Computed values

α-cristobalite SiO2(101) with 4.9 single silanols per nm², etch step (*O)3Si(NH2) + HCl(g) → (*O)2SiCl(NH2) + *OH (HCl breaking the Si-O back bond), 1.63 nm² cell
functional: HSE06-D3(BJ)//r2SCAN+rVV10 with a ωB97M-V cluster correction
remark: not checked against measurements; a proton is already shared or passed in the adsorbed state
E_ads = E(surface + reactant) − E(surface) − E(reactant): -0.74 eV

(100) germanium with a 2×1 dimer reconstruction and every dimer atom singly Br-terminated, etch step (*Ge)2(*GeBr)GeBr + Br2(g) → (*Ge)(*GeBr)GeBr2 + *GeBr (Br2 breaking the Ge-Ge back bond), computational cell spanning 1.28 nm² in the surface plane
functional: rev-vdW-DF2//r2SCAN+rVV10
remark: not checked against measurements
E_ads = E(surface + reactant) − E(surface) − E(reactant): -0.22 eV
product energy relative to the separated reactants: -0.63 eV

β-Si3N4(10-10) with 4.5 NH2 and 4.5 NH per nm², etch step (*N)3Si(NH2) + HCl(g) → (*N)3SiCl + NH3(g) (HCl replacing NH2), 1.32 nm² cell
functional: RPBE//r2SCAN+rVV10
remark: not checked against measurements; a proton is already shared or passed in the adsorbed state
E_ads = E(surface + reactant) − E(surface) − E(reactant): -0.97 eV

α-AlF3(01-12) with one extra AlF3 formula unit, ligand transfer F* + Si(CH3)3(NMe2) → NMe2* + SiF(CH3)3, which hands NMe2 to the added Al atom (originally bonded to 5 F), simulation cell with a 1.92 nm² cross-section parallel to the surface
functional: HSE06-D3(BJ)//r2SCAN+rVV10
remark: not checked against measurements
E_ads of the reactant prior to reaction (more negative = stronger binding): -1.41 eV
energy of the adsorbed product state with respect to the separated reactants: -0.76 eV
energy change of reaction at infinite separation of reactants and products, using the lowest-energy form of the surface found: -0.70 eV